Computed values

Task: estimate the r2SCAN+rVV10 result for an NbOI2-type monolayer of NbOCl2 at the transition state of uniform polarization reversal (doped by two symmetric gates, carriers at 300 K, atoms held fixed) (remark: not checked against measurements).
Answer: electronic free energy relative to its polar form with 10×10¹³ holes per cm² 26.15 meV per 8-atom cell, electronic free energy relative to its polar form with 3×10¹³ holes per cm² 22.37 meV per 8-atom cell, electronic free energy relative to its polar form with 1×10¹³ holes per cm² 21.21 meV per 8-atom cell, electronic free energy relative to its polar form with no carriers 20.62 meV per 8-atom cell, electronic free energy relative to its polar form with 1×10¹³ electrons per cm² 17.37 meV per 8-atom cell and electronic free energy relative to its polar form with 3×10¹³ electrons per cm² 10.97 meV per 8-atom cell